According to transition-state theory on r2SCAN+rVV10, the reaction C4H10O3P* + H2 → BuPO3H2 + H* at a full inhibitor layer of butylphosphonic acid (bound by BuPO3H2 → PC4H10O3* + ½ H2; 5.6 per nm²) on pristine (100) surface of TiN (1.78 nm² periodic slab, gas held at 10 Pa) (remark: this method missed its lab check on layers' densities and losses; a higher saddle may lie on the way) has a log10 of the reverse rate constant in s⁻¹ at 250 °C of 10.5 and a log10 of the reactive sticking coefficient at 250 °C of -32.7.